1. Ge-doped m-ZrO2 (P21/c), 6.25 cat% Ge, clamped to the polar phase's (001) plane at 0% biaxial strain, in its own lowest orientation, one quasi-random Zr30Ge2O64 cell: r²SCAN+rVV10 mean net Bader charge of Ge 2.51 e, mean net Bader charge of Zr 2.68 e, mean net Bader charge of O -1.33 e